When Sr$_{4}$Bi$_{2}$O (I4mm) is calculated with r2SCAN+rVV10, the isochoric specific heat capacity (298 K) is 0.214 J g⁻¹ K⁻¹. We ran DFT (r2SCAN) on CsBrF$_{4}$ (caesium tetrafluorobromate) (Immm) and found that its isochoric specific heat capacity (298 K) is 0.463 J g⁻¹ K⁻¹. We ran DFT (r2SCAN) on CsUO3F (P21/m) and found that its isochoric specific heat capacity (298 K) is 0.286 J g⁻¹ K⁻¹. We ran DFT (r2SCAN) on La3LuBeS7 (P63) and found that its isochoric specific heat capacity (298 K) is 0.329 J g⁻¹ K⁻¹. When NaPb$_{2}$LaS$_{4}$ (I4/mmm) is calculated with r2SCAN+rVV10, the isochoric specific heat capacity (298 K) is 0.271 J g⁻¹ K⁻¹. When MgCd$_{3}$O$_{4}$ (Cmmm) is calculated with DFT (r2SCAN), the isochoric specific heat capacity (298 K) is 0.405 J g⁻¹ K⁻¹. We ran r2SCAN+rVV10 on CaMg$_{5}$Sb$_{4}$ (P$\bar{3}$m1) and found that its isochoric specific heat capacity (298 K) is 0.363 J g⁻¹ K⁻¹. When SrSe$_{2}$O$_{5}$ (strontium diselenite) (P$\bar{1}$) is calculated with DFT (r2SCAN), the isochoric specific heat capacity (298 K) is 0.478 J g⁻¹ K⁻¹. When half-Heusler HfRhSb (F-43m) is calculated with DFT (r2SCAN), the isochoric specific heat capacity (298 K) is 0.177 J g⁻¹ K⁻¹. We ran r2SCAN+rVV10 on SbSeI (antimony selenoiodide) (Pnma) and found that its isochoric specific heat capacity (298 K) is 0.222 J g⁻¹ K⁻¹. We ran DFT (r2SCAN) on AgZr2(PO4)3 (R-3c) and found that its isochoric specific heat capacity (298 K) is 0.523 J g⁻¹ K⁻¹. When Cu2CdSiSe2S2 (Fmm2) is calculated with DFT (r2SCAN), the isochoric specific heat capacity (298 K) is 0.371 J g⁻¹ K⁻¹.